Calculated properties

Q: What does HSE06+D3(BJ) give for arsenic-site sulfur (S(As)) in As2Te3 [P-1] (on 1 of 14 sublattice sites) (remark: doubtful: it includes the strain energy of another functional's geometry)?
A: The ΔE_sub is 0.84 eV.

Task: estimate the DFT-HSE06 result for a neutral Zr vacancy in ScAgZrSe4 [Imma] (28-atom cell, from the pure elements) (remark: doubtful: it includes the strain energy of another functional's geometry).
Answer: formation energy E_f 8.60 eV

Task: estimate the AM05 result for a ZnV2N(10-10) slab [P6_3/mmc] (9.9 Å slab).
Answer: near-Fermi-level density of states (DOS, window half-width ≈ 0.2 eV) 0.610 states/eV per atom

Task: estimate the DFT-r2SCAN result for Pd5Au2Cu [I4/mmm].
Answer: lattice constant a 5.515 Å and c 7.989 Å

Q: What does MACE-MPA-0 (machine-learned potential) give for Rb2O4ICl [C2/m]?
A: The mean atomic volume is 22.9 Å^3/atom.

Q: What does DFT-HSE06 give for aluminum-site tin (Sn(Al)) (site 3 of 3) in Al5In2Sb7 [I-4m2] (on 1 of 10 sublattice sites)?
A: The calculated width of the largest electronic gap close to EF is 0.746 eV and the calculated highest occupied to lowest unoccupied eigenvalue gap is 0.000 eV.

Q: What does vdW-DF3-opt2 give for a two-dimensional crystal of Pb2CaO2Cl2 [C2/m] (1 layer thick)?
A: The electron affinity is 3.25 eV.

Task: estimate the MACE-MPA-0 (machine-learned potential) result for copper-site cadmium (Cd(Cu)) (site 2 of 2) in In2Cu2NiPdZr2 [P-4m2] (on 1 of 8 sublattice sites).
Answer: ΔE_sub 0.41 eV

Q: What does DFT-PBEsol give for the (001) surface of LiScF4 [I41/a] (7.5 Å film)?
A: The surface energy is 0.40 J/m^2.

Q: What does rVV10 give for a sheet of Ta4WSe10 [Cm] (2 layers)?
A: The cleavage energy is 0.49 J/m^2.

Q: What does DFT-r2SCAN give for bismuth-site germanium (Ge(Bi)) (site 1 of 2) in SiBi4Se7 [P-3m1] (on 1 of 12 sublattice sites) (remark: doubtful: the moment doesn't fit the electron count, so bands are partly filled on this k-mesh)?
A: The total magnetic moment per cell is 0.514 μ_B and the largest atomic spin magnetic moment is 0.037 μ_B.

Task: estimate the r2SCAN+SOC result for GaRh2La2 [Cmce].
Answer: near-Fermi-level density of states (DOS, window half-width ≈ 0.2 eV) 0.797 states/eV per atom

Q: What does DFT-PBEsol give for Hg4Au3AgSe3S [P1]?
A: The D_calc is 9.754 g/cm3, the mean NN distance is 2.439 Å, the lattice constant a is 6.246 Å, the lattice parameter b is 7.041 Å, the c is 7.385 Å and the mean separation ⟨d⟩ between sulfur and its 3 closest neighbors is 2.380 Å.

Q: What does DFT (LDA) give for a SnAlS2(100) slab [I4/mcm] (7.8 Å slab)?
A: The near-Fermi-level density of states (DOS, window half-width ≈ 0.2 eV) is 0.330 states/eV per atom.

Q: What does DFT-PBEsol give for GaAlCoIr2HfTi2 [I2_12_12_1]?
A: The near-Fermi-level density of states (DOS, window half-width ≈ 0.4 eV) is 0.751 states/eV per atom and the energy of mixing ΔE_mix (reference states: Ti2HfIr2CoAl2 and Ti2HfIr2CoGa2, both in space group P-4m2) is 2.800 meV per atom.

Task: estimate the DFT-PBEsol result for a NiPtFe2(100) slab [I-4m2] (3.7 Å slab).
Answer: mean NN distance 2.361 Å, slab thickness d between the centres of the outermost atoms 2.124 Å and shortest interatomic distance 2.300 Å

Task: estimate the MACE-MPA-0 (machine-learned potential) result for N substituting for O (next to 1 Ge and 2 Zr) in Zr2TiGeO8 [Cmmm] (1 in 32).
Answer: ΔE_sub 4.81 eV

Q: What does DFT-r2SCAN give for Pt2CuIn [I4/mmm]?
A: The mean atomic volume is 15.4 Å^3/atom.

Q: What does DFT-PBEsol give for Bi4Ti [C2/c] (remark: doubtful: it relaxed to a cell whose proportions differ from the given one's by over 8%)?
A: The frequency of the lowest Γ-point optical mode (negative values denote imaginary frequencies) is 28.42 1/cm.

Q: What does PET-MAD-S 1.6+D3(BJ) (machine-learned potential) give for In2Y2SeS5 [Cm]?
A: The E_form is -1.59 eV/atom.

Q: What does DFT-HSE06 give for a (100) slab of IrB (thickness ≈ 8 Å, Pt substituted for the outermost Ir)?
A: The work function Φ is 5.17 eV.

Task: estimate the r2SCAN+SOC result for CrRb3H6 [Fm-3m].
Answer: largest atomic spin magnetic moment 3.007 μ_B and maximum absolute m_orb over all atomic sites 0.016 μ_B

Task: estimate the MACE-MPA-0+D3(BJ) (machine-learned potential) result for TiVCoAl [F-43m].
Answer: compression modulus 187 GPa

Q: What does DFT-PBEsol give for the (001) surface of Ir2Rh [I41/amd] (11.4 Å film)?
A: The surface energy is 3.06 J/m^2.